Calculated properties

| formula | space group | system | lab value | method | remark | result |
|---|---|---|---|---|---|---|
| tetragonal (P42/nmc) ZrO₂ co-doped with Gd on 12.5% and Ge on 6.25% of the cation sites, with compensating vacancies on 3.12% of the O sites | - | cell and ions relaxed to zero stress, single Zr₂₆Gd₄Ge₂O₆₂ SQS cell | - | r2SCAN+rVV10 | not checked against measurements; the tetragonal cell is distorted, and is tetragonal only on average; 4f levels left out | calculated band gap (counting any defect levels) 4.3 eV |
| iPrOH adsorbed on Ru(0001), with a quarter layer of O in hcp hollows (2×2) | - | coverage 0.99 per nm², intact | - | r2SCAN+rVV10 | - | net Bader charge on the adsorbate 0.08 e; work function change on adsorption -1.02 eV |
| amorphous In-Zn-O with In:Zn = 5:1 | - | O atom (bonded to 3 In at 2.05 to 2.11 Å), defect-free, melt-quenched sample 2 | - | r2SCAN with semicore states | such values missed their lab check; a learned potential made the glass | quadrupole coupling C_Q of ¹⁷O 5.40 MHz |
| gaseous NbO(NEtMe)3 | - | - | - | PBE0-D3(BJ) | - | Nb-O distance (centre to ligand) 1.702 Å; Nb-N distance (centre to ligand) 1.992 Å; intrinsic atomic orbital charge on the central Nb 1.50 e; Bader charge on the central Nb 2.50 e |
| the reaction SiI3OCH3* → SiI2OCH3* + I* on Si-terminated TaSi2(10-12) | - | - | - | harmonic transition-state theory on RPBE//rev-vdW-DF2 | the reactant is unbound in this method, so this means little | log10 of the forward rate constant in s⁻¹ (200 °C) 9.5; log10 of the forward rate constant in s⁻¹ (300 °C) 10.1; log10 of the forward rate constant in s⁻¹ (400 °C) 10.5 |
| β-Si₃N₄ | #176 | Al-for-Si substitution (Al_Si), total spin moment of 1 μB in the 0 charge state and 0 μB in the -1 charge state | - | DD-r2SCAN + one-dimensional multiphonon theory with HSE06 coupling | from an extrapolated curve; near or past the s-wave limit, so it only shows fast capture; such values missed their lab check badly, and real capture can be far faster | direct multiphonon capture cross-section at 300 K (hole capture at charge -1) 1.7e-13 cm² |
| LiNbO₃ | #161 | LiNbO₃-type crystal, [101̄1] tensile test, cell otherwise free to relax | - | RPBE | not checked against measurements; the structure may change to another form before the highest stress; in r2SCAN an instability sets in before the peak | engineering tensile strain at the peak stress 16.4 % |
| H₂S adsorbed on α-cristobalite SiO₂(101) with 4.9 Cl per nm² | - | non-dissociative adsorption, θ = 0.61 nm⁻² | - | RPA@PBEsol//r2SCAN+rVV10 | not checked against measurements | adsorption energy (negative if bound) -0.14 eV |
| Si(100)-(2×1):H with one H per dimer Si atom | - | one impact of a neutral 25 eV Ar atom, incident along the normal, on a line that passes 1.92 Å from Si 1.2 Å below the top and 0.14 Å from Si 2.5 Å below the top, slab at 0 K, depths below the host's highest atom, negative above it | - | r2SCAN molecular dynamics | one trajectory, not a mean | kinetic energy of the projectile (at 1.2 fs) 25.02 eV; kinetic energy of the projectile (at 7.1 fs) 24.97 eV; kinetic energy of the projectile (at 13 fs) 24.82 eV; kinetic energy of the projectile (at 19 fs) 24.19 eV; kinetic energy of the projectile (at 25.1 fs) 21.94 eV; kinetic energy of the projectile (at 31.7 fs) 16.28 eV |
| interstitial H near the a-HfO₂/a-SiO₂ interface | - | site in a-SiO₂ at 4.0 Å from interface no. 2, bound to 1 O in the +1 state and to 1 Si in the -1 state | - | TASK | one site in one model; a metastable level in HSE06; includes a wider rearrangement of the stack; its depth differs with its charge; the same calculation in HSE06 missed its lab check | transition level above valence band of amorphous HfO2 (0/-1) 2.39 eV |
| the reaction RhCl* → Rh* + Cl* on Rh(211) precovered with 7.5 O per nm² | - | 1.07 nm² cell | - | rev-vdW-DF2 | the barrier may be far too high, as the path may not begin at the reactant's lowest pose; the surface itself rearranges; the layer rearranges into a higher form than its reference, and a lower one may exist | Rh-Cl distance in the transition state (breaking bond) 3.17 Å; magnitude of the transition state's imaginary frequency (rigid slab) 45 cm-1; net Bader charge on the adsorbate in the transition state 0.25 e; zero-point correction to the forward barrier -0.01 eV |
| amorphous In-Ga-Zn oxide (In:Ga:Zn = 1:1:4) | - | In atom (bonded to 5 O; 3.69 Å from the defect) at interstitial H (charge -1; as H on metal; nearest metals Zn at 1.6 Å, Zn at 2.0 Å, Zn at 2.5 Å, Zn at 2.7 Å and Zn at 3.1 Å) | - | LAK on r2SCAN geometries | such values missed their lab check, which had only other elements; a learned potential made the glass; usually not the lowest form at this charge | quadrupole coupling C_Q of ¹¹⁵In -207 MHz |
| polar orthorhombic Hf₀.₅Zr₀.₅O₂ (space group 29) with cation-site La at 12.5% and compensating O vacancies on 3.12% of the O sublattice | - | (001) thin film under 0% epitaxial strain, equal biaxial, one Hf₁₄Zr₁₄La₄O₆₂ SQS supercell, single-domain, Cartesian 1 along the longest lattice vector of the polar cell, 3 along +P with fluorite as the zero of polarization | - | r2SCAN+rVV10 | not checked against measurements | elastic constant C44 73 GPa; elastic constant C55 61 GPa; elastic constant C66 79 GPa |
| one additional N atom incorporated in an amorphous WSi₂ matrix | - | in one cell, at the highest saddle of the easiest endless path, with nearby atoms Si 1.75, Si 1.77, W 1.98 Å away | - | r2SCAN meta-GGA | a learned potential made the glass; no mode is imaginary here, as the unstable one also moves the host | vibrational frequency of N in the fixed host (lowest of three modes) 273 cm⁻¹; vibrational frequency of N in the fixed host (middle of three modes) 465 cm⁻¹; vibrational frequency of N in the fixed host (highest of three modes) 749 cm⁻¹ |
| isolated neutral Cs–Hf atom pair | - | head-on impact, CM-frame energies, lowest electronic state obtained | - | scalar-relativistic Hartree-Fock | not checked against measurements; lacks spin-orbit coupling, which matters here | distance of closest approach (at 1 eV) 2.791 Å; distance of closest approach (at 3 eV) 2.393 Å; distance of closest approach (at 10 eV) 1.997 Å; distance of closest approach (at 30 eV) 1.654 Å; distance of closest approach (at 100 eV) 1.304 Å |
| non-crystalline TiO₂ with 4.1 surface OH groups per square nanometer | - | HfCl4 adsorbed on a full inhibitor layer of ethanol (bound by EtOH + OH* → C2H5O* + H2O; 4.1 per nm²), less one molecule per cell,, A = 1.46 nm², P = 10 Pa | - | transition-state theory on optB88-vdW//r2SCAN+rVV10 | not checked against measurements; one patch of a glass that a learned potential made; with estimated vibrations | log10 of the equilibrium fractional coverage by the intact molecule, ignoring reactions (250 °C) 0.0 |
| one carbon atom incorporated on the nickel sublattice of NiAl at 4.2 Å below the Al/Ni-terminated (110) face | - | carbon relaxes away from the ideal site | - | rev-vdW-DF2 | this method missed its lab check on pure metals | substitution energy (C taken from gaseous CH4 minus 2 H2, Ni returned to ferromagnetic solid Ni) 4.49 eV |
| gaseous Ni(MeCp)(allyl) | - | name: (allyl)(methylcyclopentadienyl)nickel | - | r2SCAN-D4//ωB97X-D3(BJ) | not checked against measurements; the double hybrid and the other functionals disagree | vertical ionization energy 6.69 eV; anion vertical detachment energy 0.84 eV |
| porous organosilicate glass (SiCOH) with two methyl groups to three Si (modelled as Si27C18O45H54) | - | reaction Si-CH3 + HF → Si-F + CH4 of one molecule with one Si-CH3 bond, at one 1.84 Å bond picked as typical, with the attacked Si bonded to 3 O and 1 C, and the leaving C to 3 H and 1 Si at angles of 111°, 111° and 111° to the bond | - | transition-state theory on r2SCAN+rVV10 | not checked against measurements; the glass is a bond-switching model; may be several orders of magnitude too high; no tunnelling or back reaction | log10 of the rate constant in s⁻¹ (once the molecule is beside the bond, 25 °C) -15.4; log10 of the rate per bond in s⁻¹ (in equilibrium with the gas at 1 bar, 25 °C) -17.9 |
| Cl on O's site in amorphous In-Ga-Zn oxide (In:Ga:Zn = 2:3:1) | - | Fermi level at the conduction band minimum, against ½Cl2 and ½O2 | - | HSE06 hybrid DFT | a learned potential made the glass; not checked against measurements | standard deviation over sites of the formation energy (charge +1) 0.41 eV |
| surface reaction COH_ads → CO_ads + H_ads on CoSi(100), Co/Si termination | - | - | - | harmonic transition-state theory on r2SCAN+rVV10//rev-vdW-DF2 | the same calculation in rev-vdW-DF2 missed its lab check on barriers; the saddle has no imaginary mode on a rigid slab; the saddle is mainly another motion than the bond's breaking; the slab's lower magnetic state isn't used | log10 of the forward rate constant in s⁻¹ (200 °C) 11.2; log10 of the forward rate constant in s⁻¹ (300 °C) 11.4; log10 of the forward rate constant in s⁻¹ (400 °C) 11.6; log10 of the backward rate constant in s⁻¹ (300 °C, per site at unit coverages) -6.0 |
| Sn-doped rutile TiO₂ (4 Sn replacing Ti in 8 formula units) | - | single SQS, relaxed to zero stress, space group Cm, ideal rutile axes a ≤ b, single domain, 0 K, constant strain | - | r2SCAN+rVV10 with PBEsol's Born charges and ε∞ | this method missed its lab check; the cell is polar, so this may be a frozen ferroelectric's response; undoped rutile TiO2 comes out much too soft | lowest principal static permittivity 33.7; middle principal static permittivity 43.3; highest principal static permittivity 47.2 |
| La-doped HfO2/SiO2 on Si(001) | - | mean line of the regular O atoms inside the amorphous HfO2 in a stack | - | PBEsol ΔSCF on HSE06 geometries | one small model of the interface; includes this model's interface dipole | core-level O 1s binding-energy shift (relative to the mean line inside the amorphous SiO2 on the channel's upper face) -2.09 eV |
| breakdown of CHCHCC already adsorbed on molybdenum (321) into C₂H₂* and C2* | - | - | - | rev-vdW-DF2 | - | C-C distance in the transition state (breaking bond) 1.89 Å; magnitude of the transition state's imaginary frequency (rigid slab) 333 cm-1; net Bader charge on the adsorbate in the transition state -2.47 e; zero-point correction to the forward barrier -0.09 eV |
| dissociative electron ionisation of an isolated CoI(CO) molecule giving neutral Co(CO), I⁺ and 2 outgoing electrons | - | - | - | ωB97M-V//ωB97X-D3(BJ) | not checked against measurements; includes a large, rough spin-orbit shift; spin-contaminated | thermochemical threshold energy at 0 K 13.79 eV |
| Si(100)-(2×1), with one OH and one H on each dimer, and every OH on the same side of the row versus amorphous HfO2 with 6.7 OH per nm² | - | initial uptake of MoO2Cl2 after the inhibitor (dimethylamino)trimethylsilane (100 Pa; a full layer wherever it stays), precursor at 10 Pa | - | transition-state theory on rev-vdW-DF2//r2SCAN+rVV10 (no better than guessing on published processes) | this method missed its lab check on sticking probabilities; first steps on ideal surfaces, not a film's selectivity; one patch of a glass that a learned potential made; this approach missed its lab check on selectivity; uptake on hydroxylated Si may be too low | log10 of the uptake rate on hydroxylated Si over that on HfO2 (250 °C) -20.9 |
| SiCl₃I_ads → SiCl₃_ads + I_ads on silicon-terminated tetragonal MoSi₂(112) | - | - | - | harmonic transition-state theory on r2SCAN+rVV10//rev-vdW-DF2 | the same calculation in rev-vdW-DF2 missed its lab check on barriers | log10 of the forward rate constant in s⁻¹ (200 °C) 7.2; log10 of the forward rate constant in s⁻¹ (300 °C) 8.2; log10 of the forward rate constant in s⁻¹ (400 °C) 8.8; log10 of the backward rate constant in s⁻¹ (300 °C, per site at unit coverages) -6.9; log10 of the reaction probability per collision from the gas (300 °C) -4.3 |
| interstitial H near the a-Al₂O₃/a-SiO₂ interface | - | site in a-SiO₂ at 0.3 Å from interface no. 2, bound to 1 O in the +1 state and to 1 Al in the -1 state | - | HSE06 hybrid DFT | one site in one model; a metastable level; the H stays a proton, with its electrons on the stack's own atoms; this method missed its lab check | transition level above valence band of amorphous SiO2 (0/-1) 3.08 eV; transition level below conduction band of amorphous SiO2 (0/-1) 4.39 eV |
| CoSi2 | Fm-3m | fluorite-type structure, under a constant hydrostatic tension of 2 GPa | CoSi2 (fluorite, Fm-3m) at ambient pressure: a = 5.36 Å (298 K) | GGA-PBEsol | - | lattice constant a 5.333 Å |
| gaseous TaMe3 | - | name: trimethyltantalum | - | ωB97M-V//ωB97X-D3(BJ) | a ground state's spin is unsure; spin-contaminated | Ta 5d share of the orbital emptied by vertical ionization 73 %; Ta 6s share of the orbital emptied by vertical ionization 22 %; root-mean-square radius of the orbital emptied by vertical ionization 1.6 Å |
| BiSbTe₃ | #10 | Hf-for-Bi substitution (Hf_Bi), ordered alloy, chemical potentials referenced to the elemental phases | - | rev-vdW-DF2 with HSE06 band edges | an unsure finite-size correction; not checked against measurements | formation energy with Fermi level in mid gap -1.33 eV; most stable charge with Fermi level in mid gap 1 e |
| Si₀.₅Ge₀.₅(001)/SiO₂ interface with Si₀.₅Ge₀.₅ pseudomorphically strained to Si | - | Si dangling bond (backed by two Si and one Ge, a centre of the Pb family) near the interface, 0.9 Å into the Si0.5Ge0.5 from interface 1, total charge +1, reaction: Si-H + H on an anion → bare Si + H2 | - | r2SCAN + transition-state theory with a kT/h prefactor | one path at one site in one model; a lower spin state wasn't relaxed; the same calculation in HSE06 missed its lab check | log10 of the zero-point-corrected reverse rate per second (at 125 °C) 7.3; log10 of the zero-point-corrected reverse rate per second (at 400 °C) 9.8 |